Computed values

Al2MoTi3 (P-3m1), +1.5% [0001] uniaxial strain; DFT (PBEsol) (remark: doubtful: the average over energy may be far from the value at the Fermi level itself, and can even change the other way); DOS within ~0.2 eV of EF 0.464 states/eV per atom
Ga5IrNb (P4/mmm), P = 15 GPa; LAK; DOS within ~0.2 eV of EF 0.398 states/eV per atom
AsHgP (C2), uniaxial ε_[010] = -3.6%, ε⊥ = 0; HSE06 hybrid DFT; DOS within ~0.2 eV of EF 0.222 states/eV per atom
La2Rh4GaAl3 (P-4m2); r2SCAN meta-GGA; DOS within ~0.2 eV of EF 0.509 states/eV per atom; Hill-averaged shear modulus GH 34.04 GPa; E_Hill 93.32 GPa; elastic stiffness constant C11 175.4 GPa; elastic stiffness constant C12 88.93 GPa; elastic stiffness constant C13 96.18 GPa
AlIrMgRh (F-43m), (001) plane strained biaxially by +1%; WC; DOS within ~0.2 eV of EF 0.269 states/eV per atom; average band velocity magnitude at EF 9.222 10⁵ m/s
AgAuPd2Zn (Cmcm); r2SCAN+SOC; DOS within ~0.2 eV of EF 0.273 states/eV per atom
NiRu3 (P4/mmm); r2SCAN meta-GGA; DOS within ~0.2 eV of EF 1.309 states/eV per atom; average band velocity magnitude at EF 3.972 10⁵ m/s
Ga2Ni2Y (Fddd); BEEF-vdW; DOS within ~0.2 eV of EF 0.731 states/eV per atom
NiCu3 (Pmm2); HSE06 hybrid DFT; DOS within ~0.2 eV of EF 0.295 states/eV per atom; average band velocity magnitude at EF 8.688 10⁵ m/s
CHf3N3Nb (Amm2), (001) plane strained biaxially by -0.5%; vdW-DF-cx; DOS within ~0.2 eV of EF 0.294 states/eV per atom
Pd2Al (C2/m); r2SCAN+SOC; DOS within ~0.2 eV of EF 0.265 states/eV per atom
La2NiO4 (I4/mmm); DFT-LDA; DOS within ~0.2 eV of EF 0.243 states/eV per atom; near-EF spin polarization -21.88 %; largest on-site spin moment 0.630 μB [observed: La2NiO4 (phase not stated): ordered moment 1.68 μB (for Ni, neutron diffraction)]
AgAuS2 (C2/m); PBEsol+D3(BJ); DOS within ~0.2 eV of EF 0.173 states/eV per atom; average band velocity magnitude at EF 4.737 10⁵ m/s
S2Se2V5 (C2/m), (001) in-plane biaxial strain of +3.6%, no out-of-plane cell relaxation; DFT (PBEsol); DOS within ~0.2 eV of EF 0.737 states/eV per atom; energy difference ΔE with respect to the unstrained lattice 34.47 meV per atom; average in-plane stress (tensile positive) 9.645 GPa
V4Mn3 (R-3m); SG4; DOS within ~0.2 eV of EF 0.608 states/eV per atom
SSeV (Cm); rev-vdW-DF2; DOS within ~0.2 eV of EF 0.585 states/eV per atom; near-EF spin polarization -35.08 %; largest on-site spin moment 0.714 μB
AsB4GaSb4 (Cm), (001) plane strained biaxially by -2.4%; mBEEF; DOS within ~0.2 eV of EF 0.037 states/eV per atom
FeHfPd6 (P4/mmm), (001) plane strained biaxially by -0.8%; r2SCAN+rVV10; DOS within ~0.2 eV of EF 0.364 states/eV per atom; near-EF spin polarization -15.51 %; largest on-site spin moment 3.669 μB; orbital magnetic moment of the most magnetic element 0.051 μB; energy difference ΔE with respect to the unstrained lattice 1.522 meV per atom; average in-plane stress (tensile positive) -2.033 GPa
ZrIrSn (P-62m); HSE06 hybrid DFT; DOS within ~0.2 eV of EF 0.125 states/eV per atom
PtCo2CuRuAl5 (Cm), +3% uniaxial strain along [010], other dimensions held; r2SCAN meta-GGA; DOS within ~0.2 eV of EF 0.595 states/eV per atom; energy difference ΔE with respect to the unstrained lattice 10.27 meV per atom; uniaxial stress (+ tensile, − compressive) 7.751 GPa
AsAuCa (P-6m2), -2.4% [1-100] uniaxial strain; PBEsol+D3(BJ); DOS within ~0.2 eV of EF 0.304 states/eV per atom; average band velocity magnitude at EF 4.802 10⁵ m/s; energy difference ΔE with respect to the unstrained lattice 4.586 meV per atom; uniaxial stress (+ tensile, − compressive) -2.940 GPa
EuCu2Al (R-3m); HSE12s; DOS within ~0.2 eV of EF 0.374 states/eV per atom; near-EF spin polarization -9.22 %; largest on-site spin moment 7.014 μB
LaRu2Si2 (I4/mmm), on the lattice of URu2Si2; HSE06 hybrid DFT; DOS within ~0.2 eV of EF 0.310 states/eV per atom
AlAs2B4Sb3 (R3m); SCAN; DOS within ~0.2 eV of EF 0.166 states/eV per atom